When W64Si36 metallic glass is calculated with r2SCAN meta-GGA (remark: a learned potential made the glass), the ρ is 14.13 g/cm^3, the average coordination number is 12.2, the average bond distance is 2.786 angstrom and the formation energy is 0.130 eV per atom.